Calculations on the reaction Si-O + HF → Si-F + H-O of one molecule with one Si-O bond in H-containing amorphous SiOCN (11 at.% H, simulated as Si40O40N18C10H14) (at one 1.65 Å bond picked for a low transition state, with the attacked Si bonded to 1 O, 2 N and 1 C, and the leaving O to 2 Si at an angle of 121° to the bond) with r2SCAN+rVV10 (remark: not checked against measurements; the glass is a bond-switching model) yield an energy of the molecule beside the bond before it reacts (relative to the free gas and the empty glass) of -0.62 eV. Calculations on the reaction Si-O + HF → Si-F + H-O of one molecule with one Si-O bond in porous organosilicate glass (SiCOH) with two methyl groups to three Si (modelled as Si27C18O45H54) (at one 1.62 Å bond picked as typical, with the attacked Si bonded to 3 O and 1 C, and the leaving O to 2 Si at an angle of 139° to the bond) with r2SCAN on r2SCAN+rVV10 geometries (remark: not checked against measurements; the glass is a bond-switching model) yield an energy of the molecule beside the bond before it reacts (relative to the free gas and the empty glass) of -0.41 eV. With rev-vdW-DF2 on r2SCAN+rVV10 geometries, we obtain for the reaction Si-N + H2O → Si-OH + H-N of one molecule with one Si-N bond in hydrogenated amorphous silicon carbonitride (SiCN:H) with 21% H (modelled as Si46N32C26H28) (at one 1.79 Å bond picked as typical, with the attacked Si bonded to 3 N and 1 C, and the leaving N to 3 Si at angles of 116° and 120° to the bond) (remark: not checked against measurements; the glass is a bond-switching model; this glass's gap and easiest reactions may be those of defects) an energy of the molecule beside the bond before it reacts (relative to the free gas and the empty glass) of -0.48 eV. With r2SCAN on r2SCAN+rVV10 geometries, we obtain for the reaction Si-H + H2 → Si-H + H2 of one molecule with one Si-H bond in hydrogenated amorphous silicon carbonitride (SiCN:H) with 39% H (modelled as Si36N22C28H54) (at one 1.49 Å bond picked for a low transition state, with the attacked Si bonded to 1 H, 2 N and 1 C, and the leaving H to 1 Si) (remark: not checked against measurements; the glass is a bond-switching model) an energy of the molecule beside the bond before it reacts (relative to the free gas and the empty glass) of -0.03 eV. Calculations on the reaction Si-C + H2O → Si-OH + H-C of one molecule with one Si-C bond in a-SiC:H with 42 at.% H (modeled as Si40C44H60) (for cleavage of one typical Si–C bond of length 1.9 Å, Si center bound to 4 C, departing C bound to 2 H and 2 Si, angles at C of 106°, 108° and 109° to the bond) with PBE0-D3(BJ) on r2SCAN+rVV10 geometries (remark: not checked against measurements; the glass is a bond-switching model) yield an energy of the molecule beside the bond before it reacts (relative to the free gas and the empty glass) of -0.21 eV. Calculations on the reaction Si-F + HCl → Si-Cl + HF of one molecule with one Si-F bond in fluorinated silicate glass (SiOF) containing 7 at.% F (Si36F8O68 cell) (for a single 1.58 Å bond chosen for its low-energy transition state, bond lengths at the attacked atom Si–F 1.58 Å and Si–O 1.60, 1.61 and 1.61 Å, departing F bound to 1 Si) with rev-vdW-DF2 on r2SCAN+rVV10 geometries (remark: not checked against measurements; the glass is a bond-switching model) yield an energy of the molecule beside the bond before it reacts (relative to the free gas and the empty glass) of -0.20 eV. Calculations on the reaction Si-O + HF → Si-F + H-O of one molecule with one Si-O bond in low-density a-SiO2 (at a typical Si–O–Si linkage of 129°, breaking bond 1.62 Å, target Si bonded to 4 O, leaving O to 2 Si) with rev-vdW-DF2 on r2SCAN+rVV10 geometries (remark: not checked against measurements; the glass is a bond-switching model) yield an energy of the molecule beside the bond before it reacts (relative to the free gas and the empty glass) of -0.41 eV. Calculations on the reaction Si-N + HF → Si-F + H-N of one molecule with one Si-N bond in Si2N2O (amorphous) (for one typical Si–N bond of length 1.75 Å, Si bound to 1 O and 3 N, departing N bound to 3 Si, Si–N–Si angles of 87° and 134° to this bond) with r2SCAN+rVV10 (remark: not checked against measurements; a learned potential made the glass) yield an energy of the molecule beside the bond before it reacts (relative to the free gas and the empty glass) of -0.61 eV.